Computed values

Crystal  System  Functional  Remark  Quadrupole coupling C_Q of ¹⁷O [MHz]
amorphous In-Zn mixed oxide with a molar In-to-Zn ratio of 1:2  O atom (bonded to 4 Zn; 2.00 Å from the defect) at interstitial H (charge -1; as a hydroxyl; nearest metals Zn at 2.2 Å, In at 2.5 Å, Zn at 2.5 Å, Zn at 2.6 Å and Zn at 2.7 Å)  HSE06 on r2SCAN geometries  such values missed their lab check; a learned potential made the glass; it may ionize in a larger cell; metals trap two of the electrons, and in HSE06 such forms are almost never as stable as charge +1; includes a lasting rearrangement of the glass  -3.17